Relaxed structures from a DFT study of Te on P's site at the In core of the 30° Shockley partial in InP (F-43m)

They can include metastable forms and reference structures, such as a clean host or a free molecule. Learned potentials proposed many of the starting structures, and made any amorphous part.

The defect in the dipole's cell (In288P287Te, charge +1), relaxed in r2SCAN:
576
Lattice="22.3452 -20.4671 0.9988 21.172 20.4671 -0.9253 0 0 16.707" pbc="T T T"
P 13.006 9.785 -0.399
In 27.539 7.232 -0.257
P 27.508 9.785 -0.259
In 15.434 10.629 -0.272
In 29.904 10.649 -0.345
P 17.891 6.39 -0.226
P 25.136 6.379 -0.195
In 20.308 7.23 -0.19
P 20.282 9.785 -0.206
In 22.694 10.633 -0.203
P 15.467 13.192 -0.246
P 22.697 13.188 -0.163
In 17.893 14.043 -0.171
In 25.102 14.041 -0.2
In 25.202 3.827 -0.126
P 17.967 16.601 -0.077
P 25.129 16.595 -0.116
In 20.392 17.472 -0.057
In 15.854 0.444 0.035
In 22.928 0.418 0.024
P 13.519 -0.478 0.14
In 29.994 0.54 0.113
In 13.545 -3.033 0.294
In 27.983 -3.006 0.265
P 30.523 -7.244 0.404
P 32.999 -3.802 0.449
In 11.174 -6.564 0.483
In 32.957 -6.385 0.52
P 11.224 -4.049 0.494
P 8.734 -7.278 0.618
In 6.345 -3.002 0.737
In 35.446 -2.929 0.855
P 6.395 -0.439 0.872
In 4.062 0.473 0.993
P 42.969 -0.438 1.098
In 40.578 0.429 1.166
P 4.407 3.007 1.245
P 35.619 -0.393 1.266
In 6.859 3.833 1.306
P 6.92 6.389 1.423
In 35.931 3.896 1.513
P 9.975 -0.636 1.631
P 35.966 6.444 1.553
In 9.358 7.2 1.622
P 11.89 2.922 1.719
P 33.524 3.127 1.687
In 31.145 7.294 1.695
P 31.128 9.838 1.725
In 11.798 10.651 1.679
In 14.299 3.826 1.846
P 14.242 6.382 1.767
P 28.752 6.416 1.833
P 16.652 9.787 1.826
In 26.305 10.635 1.837
In 28.799 3.869 1.917
P 21.519 6.379 1.904
In 16.666 7.229 1.853
In 23.928 7.23 1.894
P 23.899 9.784 1.882
In 19.072 10.634 1.881
P 19.091 13.192 1.92
P 26.302 13.189 1.873
In 21.506 14.048 1.935
P 31.27 -0.461 2.037
P 19.177 2.977 1.955
P 26.415 2.973 1.964
In 21.586 3.826 1.971
P 21.567 16.605 2.027
In 23.977 17.473 1.999
P 24.139 -0.447 2.123
In 12.242 0.412 2.143
In 19.339 0.429 2.135
In 26.521 0.419 2.109
In 21.939 -16.615 2.247
P 16.941 -0.426 2.186
P 19.532 -17.479 2.294
P 22.004 -14.058 2.334
In 24.42 -13.211 2.342
In 21.987 -6.394 2.343
P 21.919 -3.839 2.267
In 17.097 -2.979 2.3
In 24.329 -2.997 2.28
In 33.521 0.667 2.336
In 17.2 -13.188 2.394
P 24.44 -10.651 2.374
P 17.198 -10.635 2.424
In 19.606 -9.792 2.375
In 26.861 -9.813 2.422
P 26.849 -7.252 2.392
P 19.577 -7.237 2.359
In 14.749 -6.401 2.447
P 29.219 -3.852 2.379
P 14.705 -3.845 2.408
In 31.631 -2.975 2.432
In 29.271 -6.414 2.473
In 9.961 -3.1 2.477
P 31.726 -10.691 2.569
In 12.372 -9.813 2.564
P 12.353 -7.264 2.608
P 34.173 -7.243 2.63
In 7.529 -6.43 2.714
In 36.605 -6.406 2.833
P 7.557 -3.88 2.775
In 7.826 0.432 2.802
P 36.667 -3.845 2.927
In 39.115 -3.007 3.019
P 2.978 -0.435 3.1
P 39.375 -0.457 3.232
In 0.592 0.44 3.159
In 36.987 0.377 3.338
P 8.135 2.932 3.378
P 37.1 2.961 3.562
In 10.591 3.724 3.747
P 10.583 6.308 3.732
In 34.772 7.276 3.659
In 32.374 3.994 3.798
P 32.341 6.52 3.788
In 13.001 7.206 3.84
P 13.009 9.779 3.784
In 29.921 10.667 3.825
In 27.542 7.257 3.923
P 27.518 9.808 3.918
In 15.432 10.634 3.906
P 15.459 13.197 3.933
P 15.522 2.971 3.971
P 30.029 2.974 3.967
In 17.947 3.819 4.028
In 25.202 3.832 4.043
P 17.884 6.376 3.953
P 25.143 6.386 3.98
In 20.302 7.226 3.987
P 20.284 9.783 3.97
In 22.696 10.638 3.974
P 22.713 13.196 4.012
In 17.884 14.041 4.011
In 25.121 14.058 3.976
In 30.113 0.396 4.15
P 22.804 2.974 4.067
P 17.949 16.599 4.112
P 25.19 16.619 4.058
In 20.37 17.467 4.125
P 20.566 -0.438 4.213
P 27.724 -0.449 4.209
In 15.655 0.426 4.237
In 22.952 0.424 4.203
P 23.132 -17.47 4.333
In 25.552 -16.609 4.34
In 18.32 -16.623 4.39
P 25.627 -14.052 4.434
In 20.795 -13.206 4.427
P 23.202 -7.242 4.439
P 18.312 -3.84 4.382
P 25.554 -3.847 4.387
In 20.712 -2.989 4.351
In 27.968 -2.993 4.438
P 13.217 -0.434 4.369
P 18.387 -14.062 4.469
In 28.052 -13.21 4.503
P 20.809 -10.646 4.462
P 28.089 -10.647 4.521
In 15.999 -9.795 4.524
In 23.223 -9.8 4.459
P 15.971 -7.245 4.518
In 18.373 -6.393 4.451
In 25.621 -6.405 4.469
In 13.473 -2.984 4.475
P 13.598 -10.65 4.618
In 30.517 -9.802 4.636
P 30.532 -7.227 4.578
P 32.99 -3.734 4.563
In 11.111 -6.354 4.669
In 32.951 -6.322 4.674
P 11.055 -3.764 4.688
P 8.729 -7.249 4.793
In 6.433 -2.994 4.905
In 35.463 -2.968 5.021
P 6.741 -0.436 4.995
In 4.298 0.432 5.133
In 33.604 0.659 5.134
P 42.889 -0.441 5.287
In 40.503 0.432 5.362
P 4.446 2.986 5.411
P 35.847 -0.469 5.472
In 6.884 3.819 5.463
P 6.932 6.381 5.586
In 35.956 3.904 5.666
P 35.977 6.45 5.734
P 33.566 3.112 5.85
In 9.364 7.204 5.789
In 11.794 10.67 5.846
P 11.839 2.887 5.926
P 14.23 6.356 5.949
In 31.131 7.314 5.888
P 31.123 9.853 5.906
In 14.271 3.793 6.035
In 28.801 3.846 6.028
P 28.75 6.403 5.997
In 16.655 7.216 6.029
P 16.649 9.777 6
In 26.302 10.635 6.014
P 19.183 2.978 6.129
P 26.41 2.976 6.132
In 21.591 3.827 6.146
P 21.52 6.381 6.08
In 23.928 7.229 6.067
P 23.897 9.783 6.059
In 19.07 10.627 6.056
P 19.096 13.186 6.092
P 26.294 13.186 6.057
In 21.51 14.047 6.106
P 31.485 -0.38 6.194
P 21.576 16.605 6.191
In 23.985 17.482 6.156
P 16.959 -0.436 6.283
P 24.139 -0.443 6.308
In 19.349 0.428 6.273
In 26.525 0.423 6.279
In 21.926 -16.611 6.425
P 19.516 -17.477 6.468
P 21.999 -14.053 6.51
In 24.414 -13.197 6.519
P 24.444 -10.639 6.549
P 19.578 -7.234 6.544
In 21.989 -6.393 6.524
P 14.706 -3.854 6.535
P 21.918 -3.838 6.454
P 29.257 -3.815 6.539
In 17.097 -2.987 6.457
In 24.327 -2.993 6.459
In 17.208 -13.183 6.57
P 17.201 -10.63 6.609
In 19.609 -9.789 6.556
In 26.866 -9.798 6.6
P 26.863 -7.235 6.567
In 14.755 -6.408 6.604
In 29.286 -6.381 6.644
In 31.678 -2.909 6.587
In 12.1 0.404 6.565
P 31.728 -10.687 6.741
In 12.372 -9.817 6.698
P 12.356 -7.27 6.696
P 34.163 -7.22 6.787
In 7.523 -6.444 6.902
In 9.924 -3.098 6.916
In 36.599 -6.405 7.019
P 7.526 -3.898 6.996
P 36.652 -3.847 7.123
In 39.094 -2.993 7.204
P 3.012 -0.424 7.186
In 7.681 0.45 7.23
In 0.619 0.441 7.271
P 39.328 -0.442 7.453
In 36.946 0.458 7.579
P 8.09 2.968 7.58
P 9.93 -0.625 7.742
P 37.106 3.012 7.746
In 34.763 7.292 7.832
In 10.559 3.744 7.943
In 32.356 3.936 7.923
P 10.574 6.323 7.909
P 32.348 6.481 7.948
P 13.008 9.785 7.95
In 12.996 7.212 8.013
In 29.902 10.654 8.006
P 15.551 2.976 8.145
P 29.996 3.018 8.124
P 17.891 6.39 8.129
In 27.536 7.239 8.088
P 20.282 9.786 8.149
P 27.507 9.791 8.093
In 15.435 10.629 8.081
P 15.47 13.192 8.105
In 30.165 0.472 8.189
P 22.803 2.972 8.246
In 17.962 3.839 8.2
In 25.205 3.828 8.216
P 25.136 6.381 8.157
In 20.308 7.232 8.164
In 22.694 10.634 8.151
P 22.697 13.189 8.191
In 17.894 14.041 8.181
In 25.102 14.042 8.156
P 25.129 16.596 8.239
P 27.781 -0.429 8.35
P 17.969 16.599 8.273
In 20.393 17.472 8.296
P 20.524 -0.431 8.395
In 15.853 0.444 8.39
In 22.924 0.42 8.377
P 23.14 -17.47 8.497
In 25.562 -16.611 8.497
In 20.696 -2.982 8.528
P 13.518 -0.478 8.494
In 18.337 -16.611 8.573
P 18.394 -14.052 8.648
P 25.631 -14.053 8.599
In 20.801 -13.2 8.607
P 20.817 -10.642 8.639
In 23.23 -9.795 8.637
P 23.213 -7.237 8.615
In 18.36 -6.386 8.629
In 25.63 -6.394 8.642
P 18.291 -3.83 8.562
P 25.573 -3.836 8.558
In 13.546 -3.032 8.647
In 27.988 -2.976 8.589
In 28.06 -13.221 8.669
P 28.09 -10.654 8.694
In 15.984 -9.788 8.701
P 15.952 -7.233 8.699
P 32.977 -3.741 8.739
P 13.573 -10.62 8.795
In 30.516 -9.805 8.809
P 30.529 -7.229 8.751
In 11.174 -6.562 8.836
In 32.949 -6.327 8.844
P 11.224 -4.047 8.847
P 8.734 -7.274 8.971
In 6.346 -3.001 9.092
In 35.425 -2.937 9.196
P 6.394 -0.439 9.226
In 4.061 0.473 9.346
P 42.979 -0.438 9.447
In 40.592 0.432 9.505
P 35.659 -0.401 9.612
P 4.407 3.007 9.598
In 6.859 3.835 9.659
P 6.92 6.391 9.776
In 35.942 3.899 9.854
P 35.971 6.447 9.903
P 9.974 -0.635 9.985
P 33.523 3.161 10.006
In 9.358 7.202 9.973
In 31.141 7.308 10.043
In 11.797 10.658 10.02
P 11.89 2.923 10.072
P 14.242 6.383 10.12
P 31.127 9.849 10.078
In 14.299 3.826 10.2
In 28.803 3.871 10.214
P 28.753 6.419 10.172
In 16.666 7.23 10.207
In 23.929 7.231 10.245
P 16.652 9.788 10.18
P 23.9 9.785 10.236
In 19.072 10.635 10.236
In 26.306 10.635 10.191
P 26.302 13.189 10.229
P 31.293 -0.46 10.292
P 19.177 2.979 10.309
P 26.42 2.978 10.309
In 21.587 3.828 10.322
P 21.52 6.381 10.258
P 19.091 13.193 10.275
In 21.505 14.048 10.289
In 26.543 0.424 10.413
P 21.566 16.605 10.382
In 23.977 17.473 10.353
P 16.941 -0.425 10.54
P 24.156 -0.441 10.464
In 12.242 0.412 10.498
In 19.338 0.43 10.489
In 33.532 0.683 10.54
P 19.534 -17.477 10.643
In 21.941 -16.613 10.6
P 21.926 -3.835 10.621
In 24.338 -2.992 10.629
P 22.006 -14.056 10.686
In 17.204 -13.184 10.745
In 24.422 -13.207 10.694
P 24.444 -10.648 10.726
In 19.61 -9.789 10.728
P 19.581 -7.234 10.712
P 26.855 -7.246 10.743
In 21.992 -6.39 10.695
P 29.229 -3.841 10.712
In 17.098 -2.977 10.654
P 17.201 -10.631 10.777
In 26.864 -9.808 10.773
In 14.75 -6.399 10.8
In 29.277 -6.406 10.82
P 14.705 -3.843 10.762
In 9.961 -3.1 10.831
In 31.644 -2.97 10.763
P 31.726 -10.688 10.918
In 12.373 -9.809 10.915
P 34.173 -7.233 10.949
P 12.354 -7.261 10.96
In 7.53 -6.43 11.069
P 7.558 -3.88 11.129
In 36.604 -6.404 11.182
In 7.825 0.432 11.156
P 36.662 -3.841 11.269
In 39.115 -3.011 11.368
P 2.978 -0.435 11.454
In 0.591 0.44 11.513
P 39.41 -0.463 11.577
In 37.035 0.377 11.674
P 8.134 2.932 11.731
P 37.101 2.964 11.912
In 34.779 7.286 12.007
In 10.591 3.725 12.1
In 32.398 4.021 12.132
P 10.583 6.309 12.084
P 32.345 6.541 12.134
P 13.006 9.783 12.13
In 12.999 7.209 12.191
In 29.922 10.666 12.182
In 30.03 0.508 12.258
P 15.522 2.972 12.325
P 30.029 3.048 12.302
P 17.884 6.377 12.307
P 25.145 6.388 12.332
In 20.302 7.226 12.341
In 27.547 7.25 12.27
P 20.284 9.783 12.324
P 27.52 9.803 12.271
In 15.43 10.635 12.258
In 22.697 10.638 12.328
P 15.455 13.2 12.285
In 25.122 14.057 12.331
P 22.807 2.975 12.418
In 17.948 3.82 12.382
In 25.203 3.835 12.384
P 22.713 13.196 12.366
In 17.882 14.042 12.365
P 25.189 16.618 12.413
P 27.717 -0.448 12.543
In 22.961 0.425 12.544
P 17.945 16.6 12.466
In 20.367 17.467 12.478
P 20.573 -0.435 12.563
In 15.655 0.427 12.591
P 23.131 -17.47 12.687
In 18.324 -16.621 12.741
In 25.552 -16.61 12.693
P 18.315 -3.837 12.735
P 25.568 -3.841 12.74
In 20.715 -2.986 12.703
P 13.217 -0.433 12.723
P 18.39 -14.059 12.821
P 25.627 -14.053 12.787
In 20.799 -13.204 12.78
P 20.811 -10.644 12.815
In 23.226 -9.798 12.811
P 23.206 -7.239 12.791
In 18.376 -6.39 12.803
In 25.624 -6.401 12.819
In 13.473 -2.984 12.829
In 27.988 -2.997 12.77
In 28.052 -13.212 12.856
P 28.088 -10.649 12.873
In 16.003 -9.79 12.876
P 15.973 -7.241 12.871
P 30.532 -7.231 12.929
P 33.004 -3.764 12.9
P 13.601 -10.642 12.97
In 30.517 -9.808 12.987
In 11.111 -6.354 13.023
In 32.964 -6.357 13.009
P 11.055 -3.764 13.041
P 8.73 -7.25 13.148
In 6.433 -2.995 13.259
P 6.74 -0.436 13.35
In 33.812 0.786 13.296
In 35.472 -2.977 13.373
In 4.296 0.431 13.489
P 42.889 -0.441 13.643
In 40.503 0.433 13.724
P 35.917 -0.483 13.818
P 4.445 2.985 13.764
In 6.883 3.817 13.817
P 6.931 6.379 13.939
In 35.979 3.933 14.021
P 35.984 6.471 14.086
In 9.363 7.201 14.142
P 33.581 3.15 14.196
In 31.138 7.305 14.248
In 11.796 10.66 14.199
P 11.838 2.888 14.28
P 14.228 6.359 14.301
P 31.125 9.845 14.262
In 14.27 3.795 14.388
In 28.785 3.85 14.389
P 21.522 6.38 14.433
P 28.752 6.403 14.353
In 16.654 7.218 14.382
In 23.93 7.227 14.421
P 16.647 9.779 14.353
P 23.899 9.781 14.412
In 19.069 10.628 14.41
In 26.304 10.63 14.368
P 19.094 13.187 14.446
P 26.295 13.182 14.411
P 19.185 2.978 14.482
P 26.4 2.982 14.485
In 21.594 3.827 14.499
In 21.508 14.047 14.459
P 21.574 16.605 14.545
In 23.983 17.482 14.51
P 16.962 -0.435 14.636
Te 31.51 -0.377 14.593
In 19.354 0.428 14.624
In 26.518 0.437 14.616
P 24.14 -0.444 14.655
P 19.512 -17.476 14.822
In 21.924 -16.613 14.779
P 21.922 -3.836 14.806
In 17.097 -2.986 14.81
In 24.332 -2.994 14.811
P 21.997 -14.056 14.864
In 17.218 -13.174 14.923
In 24.411 -13.202 14.872
P 24.438 -10.645 14.903
In 19.613 -9.785 14.909
P 26.848 -7.251 14.921
P 19.579 -7.231 14.897
In 21.99 -6.392 14.877
P 14.706 -3.854 14.888
P 29.231 -3.851 14.902
In 12.1 0.404 14.918
P 17.204 -10.624 14.962
In 26.86 -9.812 14.953
P 12.356 -7.272 15.05
In 14.755 -6.408 14.958
In 29.27 -6.423 15
In 31.706 -3.203 15
P 31.727 -10.69 15.094
In 12.373 -9.819 15.052
P 34.162 -7.23 15.142
In 7.524 -6.446 15.257
In 9.924 -3.099 15.27
In 36.597 -6.409 15.374
P 7.526 -3.9 15.35
P 36.651 -3.848 15.481
P 3.009 -0.424 15.541
In 39.094 -2.99 15.561
In 0.615 0.439 15.63
In 7.681 0.45 15.583
P 39.319 -0.438 15.814
P 8.09 2.968 15.934
In 36.936 0.469 15.96
P 9.931 -0.626 16.095
P 37.101 3.021 16.106
In 34.76 7.288 16.19
In 10.559 3.744 16.297
In 32.369 3.9 16.31
P 10.573 6.322 16.264
P 32.35 6.454 16.306
In 12.995 7.212 16.368
P 15.552 2.977 16.497
P 29.977 3.048 16.503
P 22.802 2.97 16.6
In 17.963 3.839 16.552
P 27.692 -0.461 16.719
P 20.527 -0.432 16.748
P 23.138 -17.472 16.852
In 18.337 -16.612 16.931
In 25.56 -16.613 16.851
P 18.29 -3.831 16.914
P 25.564 -3.846 16.914
In 20.695 -2.983 16.88
P 18.393 -14.053 17.003
P 25.629 -14.057 16.953
In 20.8 -13.202 16.962
In 28.057 -13.227 17.023
P 28.086 -10.662 17.049
P 20.815 -10.644 16.993
In 23.227 -9.8 16.992
P 23.207 -7.242 16.969
In 18.359 -6.388 16.982
In 25.623 -6.404 17
P 13.57 -10.624 17.15
In 15.982 -9.79 17.056
P 15.951 -7.234 17.053
In 30.513 -9.819 17.166
